Computed values

TlIn₄I₅ in C2/m, Pb_In center (site 2 of 2), 1 in 12 | HSE06 (remark: doubtful: it includes the strain energy of another functional's geometry) | substitution energy E_sub 1.30 eV
BeZnS2 in P-4m2, Te substituting for S, 1 in 16 | evGW0@r2SCAN | calculated largest gap near E_F 3.798 eV | calculated energy gap between occupied and unoccupied states 3.798 eV
Nb₁₂Pd₃In in Pmmm, neutral Vac_Nb center (site 4 of 5), 32-atom cell | HSE06 | DOS within ~0.4 eV of E_F 0.784 states/eV per atom
Mg2AgInSe4 in Cm, (010) surface, 6.4 Å film | BLYP (remark: doubtful: it includes the strain energy of another functional's geometry) | specific surface energy 0.32 J m⁻²